r²SCAN on HSE06 geometries run on B1 MgO, Os dopant on a Mg site (Os_Mg), charge -1, spin 1/2, about D4h symmetry, nucleus: Os with 6 O at 2.19 to 2.43 Å, part of the defect and with the most spin (remark: transition-metal guests' couplings missed their lab check; the orbital term is left out, and may be large; the isotropic part lacks core polarization; in a test radical the isotropic part was over 25% off the all-electron value) finished: dipolar hyperfine coupling constant T of ¹⁸⁹Os (A∥ = A_iso + 2T) = 35.7 MHz